- Ga3W2 (space group P-1, #2): DFT (r2SCAN) density of states within about 0.2 eV of the Fermi energy 0.463 states/eV per atom
- HfZrSbP (space group P-6m2), on the lattice of HfZrAsP: PET-MAD-S 1.6 (machine-learned potential) GH 87.98 GPa, E_Hill 223.8 GPa, elastic modulus C11 231.2 GPa, elastic modulus C12 104.3 GPa, elastic modulus C13 140.6 GPa, elastic modulus C33 247.9 GPa